Calculated properties

| Formula | Space group | Method | Result |
|---|---|---|---|
| C11H8FN3O | Pc | r²SCAN+rVV10 shifted to the HSE06 gap | long-wavelength refractive index 1.84; ion-clamped dielectric constant 3.38; 589 nm refractive index 1.91; Δn (long-wavelength limit) 0.389; 589 nm birefringence 0.462; Abbe number Vd 13 |
| lanthanum yttrium oxide (La3YO6) | R-3 | r²SCAN shifted to the HSE06 gap | long-wavelength refractive index 1.93; ion-clamped dielectric constant 3.72; 589 nm refractive index 1.96; Δn (long-wavelength limit) 0.009; 589 nm birefringence 0.010; Abbe number Vd 39 |
| francium copper bromide (FrCuBr2) | P42/m | r²SCAN+rVV10 shifted to the HSE06 gap | long-wavelength refractive index 1.65; ion-clamped dielectric constant 2.71; 589 nm refractive index 1.68; Δn (long-wavelength limit) 0.007; 589 nm birefringence 0.007; Abbe number Vd 26 |
| C4H3KN2O2S | P2/c | r²SCAN+rVV10 shifted to the HSE06 gap | long-wavelength refractive index 1.85; ion-clamped dielectric constant 3.43; 589 nm refractive index 1.91; Δn (long-wavelength limit) 0.310; 589 nm birefringence 0.353; Abbe number Vd 18 |
| RbAgMnCl4 | P21/m | r²SCAN+U+rVV10 shifted to the HSE06 gap | long-wavelength refractive index 1.74; ion-clamped dielectric constant 3.04; 589 nm refractive index 1.77; Δn (long-wavelength limit) 0.040; 589 nm birefringence 0.042; Abbe number Vd 38 |
| thallium silver manganese oxide (Tl2Ag2MnO6) | C2/m | r²SCAN shifted to the HSE06 gap | long-wavelength refractive index 2.42; ion-clamped dielectric constant 5.84; 589 nm refractive index 2.67; Δn (long-wavelength limit) 0.201; 589 nm birefringence 0.308; threshold energy for direct absorption of 1 per micrometer 2.21 eV |
| LiTlPbCl6 | P-31c | r²SCAN+rVV10 shifted to the HSE06 gap | long-wavelength refractive index 2.02; ion-clamped dielectric constant 4.06; 589 nm refractive index 2.12; Δn (long-wavelength limit) 0.012; 589 nm birefringence 0.012; Abbe number Vd 10 |
| CsMgN2H3 | Pnma | r²SCAN shifted to the HSE06 gap | long-wavelength refractive index 1.76; ion-clamped dielectric constant 3.09; 589 nm refractive index 1.80; Δn (long-wavelength limit) 0.045; 589 nm birefringence 0.063; Abbe number Vd 22 |